{"formula": "rhombohedral CrNi2O6Sn", "sg": "R3", "xc": "r2SCAN+U", "theoretical band gap of the insulating spin channel [eV]": 4.16}
{"formula": "triclinic Ag2F8LaZn", "sg": "P-1", "xc": "DFT (r2SCAN)", "theoretical band gap of the insulating spin channel [eV]": 3.55}
{"formula": "rhombohedral MnS6ScZr2", "sg": "R3", "xc": "DFT (r2SCAN)", "theoretical band gap of the insulating spin channel [eV]": 1.31}
{"formula": "triclinic Cr2EuO14P4", "sg": "P-1", "xc": "r2SCAN+U", "theoretical band gap of the insulating spin channel [eV]": 5.22}
{"formula": "LiUTiSe4", "sg": "Imma", "xc": "DFT (r2SCAN)", "theoretical band gap of the insulating spin channel [eV]": 1.74}
{"formula": "LiEu3O4", "sg": "Pnma", "xc": "DFT (r2SCAN)", "theoretical band gap of the insulating spin channel [eV]": 4.15}
{"formula": "orthorhombic Am3AsSe2", "sg": "Immm", "xc": "r2SCAN+rVV10", "theoretical band gap of the insulating spin channel [eV]": 1.27}
{"formula": "rhombohedral calcium ruthenium trioxide", "sg": "R-3c", "xc": "DFT (r2SCAN)", "theoretical band gap of the insulating spin channel [eV]": 1.32}
{"formula": "tetragonal Ba2FMnO3", "sg": "P4/nmm", "xc": "r2SCAN+U", "theoretical band gap of the insulating spin channel [eV]": 3.56}
{"formula": "LiNpTiS4", "sg": "Imma", "xc": "DFT (r2SCAN)", "theoretical band gap of the insulating spin channel [eV]": 1.59}
{"formula": "monoclinic CePa2Rb2Te6", "sg": "C2/m", "xc": "r2SCAN+rVV10", "theoretical band gap of the insulating spin channel [eV]": 2.08}
{"formula": "trigonal Ac3Ga6O14", "sg": "P321", "xc": "DFT (r2SCAN)", "theoretical band gap of the insulating spin channel [eV]": 4.11}
{"formula": "orthorhombic AgMnSe4U", "sg": "Imma", "xc": "DFT (r2SCAN)", "theoretical band gap of the insulating spin channel [eV]": 1.66}
{"formula": "rhombohedral NbO6Sr2Zn", "sg": "R-3", "xc": "DFT (r2SCAN)", "theoretical band gap of the insulating spin channel [eV]": 4.23}
{"formula": "Cs4NaPu3Br12", "sg": "C2/m", "xc": "r2SCAN+U", "theoretical band gap of the insulating spin channel [eV]": 5.04}
{"formula": "monoclinic Ac2LiO6Pd", "sg": "P21/c", "xc": "DFT (r2SCAN)", "theoretical band gap of the insulating spin channel [eV]": 2.52}
{"formula": "hexagonal Cl5I3Pu3", "sg": "P-62m", "xc": "r2SCAN+U", "theoretical band gap of the insulating spin channel [eV]": 4.51}
{"formula": "orthorhombic AgCl5CuNa2", "sg": "Cmc21", "xc": "r2SCAN+U", "theoretical band gap of the insulating spin channel [eV]": 3.72}
{"formula": "rhombohedral Mn2Ni3O24P6V", "sg": "R3", "xc": "r2SCAN+U", "theoretical band gap of the insulating spin channel [eV]": 1.64}
{"formula": "monoclinic Ba2CeO6Rb3", "sg": "C2/m", "xc": "DFT (r2SCAN)", "theoretical band gap of the insulating spin channel [eV]": 2.89}
{"formula": "monoclinic Ca3Gd2O14Sb3", "sg": "C2/m", "xc": "DFT (r2SCAN)", "theoretical band gap of the insulating spin channel [eV]": 3.59}
{"formula": "triclinic C28H26FeN4O18", "sg": "P-1", "xc": "r2SCAN+rVV10", "theoretical band gap of the insulating spin channel [eV]": 1.65}
{"formula": "rhombohedral O6RhSr3Zn", "sg": "R-3c", "xc": "DFT (r2SCAN)", "theoretical band gap of the insulating spin channel [eV]": 3.08}
{"formula": "rhombohedral B2CaInO6", "sg": "R-3", "xc": "DFT (r2SCAN)", "theoretical band gap of the insulating spin channel [eV]": 5.15}
{"formula": "trigonal F8HgLi2Rb3", "sg": "P-3m1", "xc": "DFT (r2SCAN)", "theoretical band gap of the insulating spin channel [eV]": 4.82}
{"formula": "FrCuNiF6", "sg": "Imma", "xc": "r2SCAN+U", "theoretical band gap of the insulating spin channel [eV]": 4.80}
{"formula": "monoclinic MnNa2NpTe4", "sg": "P2/m", "xc": "r2SCAN+rVV10", "theoretical band gap of the insulating spin channel [eV]": 1.78}
{"formula": "NiAs-type chromium(II) selenide", "sg": "P63/mmc", "xc": "DFT (r2SCAN)", "theoretical band gap of the insulating spin channel [eV]": 2.14}
{"formula": "monoclinic Ba2CaMnO6", "sg": "C2/c", "xc": "r2SCAN+U", "theoretical band gap of the insulating spin channel [eV]": 3.46}
{"formula": "monoclinic PaPu2Se6Tl3", "sg": "C2/m", "xc": "r2SCAN+rVV10", "theoretical band gap of the insulating spin channel [eV]": 2.16}
{"formula": "Cs3PaPu2Se6", "sg": "C2/m", "xc": "r2SCAN+rVV10", "theoretical band gap of the insulating spin channel [eV]": 2.81}
{"formula": "monoclinic Cl6Cu2NaRb2", "sg": "C2/m", "xc": "r2SCAN+rVV10", "theoretical band gap of the insulating spin channel [eV]": 4.03}